Within PBEsol, Ba4SeTe3 [Pmmm, no. 47] (pressurized to 4.5 GPa) (remark: without LO-TO splitting) is found to have a highest optical phonon frequency at Γ of 140 1/cm.
Ti2TaBi [P4/mmm] was studied in PBEsol, where its elastic Debye temperature θD equals 313.9 K.
Within PET-OMAD-S (machine-learned potential), V2Nb2CN3 [P4mm] is found to have a lowest ω_opt(Γ) (< 0 if imaginary) of 67.73 1/cm.
Within PBEsol, Sr2Al2Si2P5N [P1] (remark: doubtful) is found to have a mean high-frequency relative permittivity of 9.561 and a n∞ (orientational average) of 3.092.
BaMg2AgAl [I4mm, no. 107] was studied in HSE06 (remark: without LO-TO splitting), where its highest optical phonon frequency at Γ equals 256 1/cm.
Within r2SCAN+rVV10+SOC, Ga2AlB2P5 [R3m, no. 160] is found to have a volume of 16.7 Å3/atom.
Within r2SCAN+D4, Fr2Na2TeSe [Imma] is found to have a mean high-frequency relative permittivity of 4.086 and a n∞ (orientational average) of 2.021.
Within r2SCAN, NaLa2TaS6 [R3, no. 146] is found to have a volume of 24.9 Å3/atom.